Calculations on Al5S8 (F-43m) with r2SCAN meta-GGA yield a net magnetization of 0.1 μB per atom.

Calculations on HfPd8Al2 (Immm) with r2SCAN meta-GGA yield a N(EF) of 0.33 per eV per atom.

Calculations on Rb3Ho2TmO6 (No. 12) with r2SCAN meta-GGA yield a mean Bader charge on rubidium atoms of 0.81 e, a mean Bader charge on holmium atoms of 2.12 e, a mean Bader charge on thulium atoms of 2.14 e and a mean Bader charge on oxygen atoms of -1.47 e.

With r2SCAN meta-GGA, we obtain for BaVN3 (No. 11) an interband contribution to ε2 at 3 eV of 11 and an interband contribution to ε2 at 5 eV of 4.1.